First-principles data

Q: What does DFT-r2SCAN give for Ni31Ir (space group I4/mmm)?
A: The E$_{form}$ is 0.00 eV atom⁻¹.

Task: estimate the DFT-r2SCAN result for a (114)-oriented surface of Be$_{2}$N$_{2}$Sr (space group #140).
Answer: specific surface energy 1.33 J m-2